Calculated properties

When the P_As defect (next to 6 Os and 3 Zr) in OsZrAs (#157) (1-in-9 replacement) is calculated with DFT (PBEsol), the substitution energy is -1.12 eV.
When the Ga_In defect in InAu5 (#123) (1-in-4 replacement) is calculated with PBEsol+D3(BJ), the density of states within about 0.4 eV of the Fermi level is 0.322 states/eV per atom.